Crystal & Space group & Case & Functional & Remark & Result \\
\hline
Ga2MgTe4 & I422, #97 & - & AM05 & - & density of states within about 0.2 eV of the Fermi energy 0.087 states/eV per atom \\
AlPd2Y3 & P4/mmm, #123 & - & SevenNet-0 (machine-learned potential) & without LO-TO splitting & highest-frequency Γ mode without LO–TO splitting 199 cm-1 \\
Co2Si2W & I4/mmm, #139 & - & PBEsol & - & elastic constant C33 390.9 GPa; elastic constant C44 72.94 GPa; Poisson's ratio from the Hill-averaged bulk and shear moduli 0.337; longitudinal sound speed in the polycrystalline material 6.069 km/s; aggregate shear-wave velocity VS 3.007 km/s; Debye temperature (elastic) 437.9 K \\
BST50 (BaSrTi2O6) & P4/mmm, #123 & +0.8% biaxial strain in the (001) plane & PBEsol & - & strain energy 1.600 meV per atom; half-trace of the in-plane stress tensor (compression negative) 2.855 GPa \\
Fe5Ni7 & Cmmm, #65 & - & PBEsol & - & longitudinal sound speed in the polycrystalline material 6.089 km/s; aggregate shear-wave velocity VS 3.161 km/s; Debye temperature (elastic) 477.8 K \\
C6MoSi2Ta2W & Cm, #8 & - & PBEsol & - & density of states within about 0.4 eV of the Fermi energy 0.401 states/eV per atom \\
Au5Al2 & C2/c & - & LDA & - & density of states within about 0.4 eV of the Fermi energy 0.273 states/eV per atom \\
Pb7SSe4Te2 & R-3m & - & r²SCAN & - & volume per atom 30.5 Å³ per atom \\
anatase titanium dioxide & - & -3% biaxial strain in the (001) plane & Buckingham (force field) & - & strain energy 28.73 meV per atom; half-trace of the in-plane stress tensor (compression negative) -13.73 GPa \\
Al3P2As & P3m1 & at 1 GPa & PBEsol & - & volume change -1.187 % \\
CrHf2 & C2/m, #12 & - & PET-OMat-S (machine-learned potential) & - & minimum optical phonon frequency ω_min at the Γ point (imaginary modes negative) 76.06 cm-1 \\
C20H18 & C2 & at 1.5 GPa & r²SCAN+D3(BJ) & - & theoretical lowest direct band-gap energy E_dir 3.296 eV \\